At the r2SCAN meta-GGA level, the (110) surface of TiV2 [I4/mmm] (10.7 Å film) shows a mean nearest-neighbor separation of 2.464 Å, a slab thickness between the outermost nuclei of 8.589 Å and a shortest interatomic distance of 2.350 Å.
At the r2SCAN meta-GGA level, PbCsI2Cl [Pmn2_1] (remark: doubtful) shows a reciprocal of the direction-averaged inverse hole effective mass of 1.333 m0.